optB88-vdW//r2SCAN+rVV10 predicts that the reaction [C6H5N]H* + Hf(NMe2)4 → [C6H5N]Hf(NMe2)3* + HNMe2 (Hf(NMe2)4 = tetrakis(dimethylamido)hafnium) at a full inhibitor layer of aniline (bound by aniline → C6H6N* + ½ H2; 1.9 per nm²) on bare Ru(0001) (1.57 nm² cell) (remark: not checked against measurements) has a transition-state energy (relative to the separated reactants) of -0.54 eV, an activation barrier (from the adsorbed state) of 0.66 eV, a reaction energy (from the separated reactants to the adsorbed products) of -1.62 eV and a reaction energy (from the separated reactants to the separated products) of -0.87 eV.

ωB97M-V//r2SCAN+rVV10 predicts that the reaction Mo(CO)6 → Mo(CO)5* + CO at a full inhibitor layer of (dimethylamino)dimethyl(octyl)silane (bound by SiMe2(nOct)(NMe2) + H* → SiC10H23* + C2H7N; 2.7 per nm²), less one molecule per cell, on amorphous Al2O3 with 7.2×10¹⁴ OH/cm² (1.11 nm² cell) (remark: not checked against measurements; an unconfirmed saddle; one patch of a glass that a learned potential made; the slab has a lower form) has a transition-state energy (relative to the separated reactants) of 1.07 eV and an activation barrier (from the adsorbed state) of 1.68 eV.

optB88-vdW//r2SCAN+rVV10 predicts that the reaction [C2H3O2]* + Hf(OtBu)4 → OtBu* + [C2H3O2]Hf(OtBu)3 (Hf(OtBu)4 = tetrakis(tert-butoxo)hafnium) at a full inhibitor layer of acetic acid (bound by AcOH + NH2* → C2H3O2* + NH3; 4.3 per nm²) on amorphous Si3N4 with 4.3×10¹⁴ cm⁻² NH2 and 4.3×10¹⁴ cm⁻² NH (1.16 nm² cell) (remark: not checked against measurements; a higher saddle may lie on the way; from a constrained structure, not a true saddle; its edge-sharing tetrahedra may be unusually reactive; one patch of a glass that a learned potential made; the slab has a lower form) has a transition-state energy (relative to the separated reactants) of 1.44 eV.

r2SCAN+rVV10 predicts that the reaction RuO4 → RuO3* + O* at a full inhibitor layer of HCOOH (bound by HCOOH → CHO2* + ½ H2; 6.7 per nm²) on clean Cu(111) surface (1.48 nm² cell) (remark: not checked against measurements; a surface atom is drawn up, over an unknown barrier; an unconfirmed saddle; the inhibitors move aside, over an unknown barrier) has a transition-state energy (relative to the separated reactants) of -0.30 eV, an activation barrier (from the adsorbed state) of 1.29 eV and a shift of the transition-state energy by the inhibitor (inhibited less uninhibited surface, each at its best site) of 2.51 eV.